Computed values

PBE0-D3(BJ)//ωB97X-D3(BJ) gives the gas-phase ion-pair formation e⁻ + AlMe2F → AlMe2⁺ + F⁻ + e⁻ (remark: not checked against measurements) a thermodynamic energy threshold E<sub>thr</sub> at 0 K of 9.63 eV.
ωB97M-V//ωB97X-D3(BJ) gives gas-phase dissociative attachment (e + Si(SH)<sub>3</sub> → SH + Si(SH)<sub>2</sub>⁻) (remark: not checked against measurements) a thermodynamic energy threshold E<sub>thr</sub> at 0 K of 1.19 eV.
r2SCAN-D4//ωB97X-D3(BJ) gives the gas-phase dissociative ionization e⁻ + OiPr → iPr + O⁺ + 2 e⁻ (parent molecule: isopropoxyl radical) (remark: not checked against measurements) a thermodynamic energy threshold E<sub>thr</sub> at 0 K of 17.60 eV.
B2GP-PLYP-D3(BJ)//ωB97X-D3(BJ) predicts that the gas-phase dissociative ionization e⁻ + InH3(SMe2) → InH2(SMe2)⁺ + H + 2 e⁻ (remark: not checked against measurements) has a thermodynamic energy threshold E<sub>thr</sub> at 0 K of 8.55 eV.
ωB97M-V//ωB97X-D3(BJ) gives the gas-phase ion-pair formation e⁻ + MoCl2(OEt) → MoCl(OEt)⁺ + Cl⁻ + e⁻ (remark: not checked against measurements) a thermodynamic energy threshold E<sub>thr</sub> at 0 K of 7.99 eV.
B2GP-PLYP-D3(BJ)//ωB97X-D3(BJ) gives the gas-phase ion-pair formation e⁻ + GeCl3(OCH2CF3) → GeCl3⁻ + OCH2CF3⁺ (rearranged) + e⁻ (remark: not checked against measurements) a thermodynamic energy threshold E<sub>thr</sub> at 0 K of 7.72 eV.
ωB97M-V//ωB97X-D3(BJ) predicts that the gas-phase dissociative electron attachment e⁻ + GeMe3(CH2tBu) → GeMe2(CH2tBu)⁻ + CH3 (remark: not checked against measurements) has a thermodynamic energy threshold E<sub>thr</sub> at 0 K of 2.05 eV.
r2SCAN-D4//ωB97X-D3(BJ) predicts that the gas-phase dissociative ionization e⁻ + NEt3 → NEt2 + C2H5⁺ + 2 e⁻ (parent molecule: triethylamine) has a thermodynamic energy threshold E<sub>thr</sub> at 0 K of 10.99 eV.
r2SCAN-D4//ωB97X-D3(BJ) predicts that the gas-phase dissociative ionization e⁻ + GeMe2I2 → GeMeI2⁺ + CH3 + 2 e⁻ (remark: not checked against measurements) has a thermodynamic energy threshold E<sub>thr</sub> at 0 K of 10.14 eV.
ωB97M-V//ωB97X-D3(BJ) gives the gas-phase dissociative ionization e⁻ + Mo(CO)3(PMe3) → Mo(CO)2(PMe3) + CO⁺ + 2 e⁻ (remark: not checked against measurements) a thermodynamic energy threshold E<sub>thr</sub> at 0 K of 16.00 eV.
ωB97M-V//ωB97X-D3(BJ) gives the gas-phase dissociative electron attachment e⁻ + RuOF2 → RuOF + F⁻ (remark: not checked against measurements; a ground state's spin is unsure) a thermodynamic energy threshold E<sub>thr</sub> at 0 K of 0.80 eV.
CCSD(T)//ωB97X-D3(BJ) predicts that the gas-phase ion-pair formation e⁻ + InCl2(NH2) → InCl(NH2)⁺ + Cl⁻ + e⁻ (remark: not checked against measurements) has a thermodynamic energy threshold E<sub>thr</sub> at 0 K of 7.78 eV.
B2GP-PLYP-D3(BJ)//ωB97X-D3(BJ) gives the gas-phase dissociative ionization e⁻ + PH2(OtBu) → PH2⁺ + OtBu + 2 e⁻ (remark: not checked against measurements) a thermodynamic energy threshold E<sub>thr</sub> at 0 K of 13.14 eV.
B2GP-PLYP-D3(BJ)//ωB97X-D3(BJ) predicts that the gas-phase ion-pair formation e⁻ + 4-MeC6H4NH2 → C7H8N⁺ (SMILES Cc1ccc([NH])cc1) + H⁻ + e⁻ (parent molecule: 4-methylaniline) (remark: not checked against measurements) has a thermodynamic energy threshold E<sub>thr</sub> at 0 K of 10.81 eV.
r2SCAN-D4//ωB97X-D3(BJ) predicts that dissociative electron ionisation of an isolated H<sub>2</sub>S<sub>2</sub> molecule giving neutral HSS, H⁺ and 2 outgoing electrons (parent molecule: disulfane) (remark: not checked against measurements) has a thermodynamic energy threshold E<sub>thr</sub> at 0 K of 16.54 eV.
B2GP-PLYP-D3(BJ)//ωB97X-D3(BJ) predicts that the gas-phase dissociative ionization e⁻ + PH2(tBu) → PH2 + tBu⁺ + 2 e⁻ (remark: not checked against measurements) has a thermodynamic energy threshold E<sub>thr</sub> at 0 K of 9.41 eV.